First-principles data

PdP4S5 (P4_2/mnm); DFT (r2SCAN); ΔE_f: -0.3 eV/atom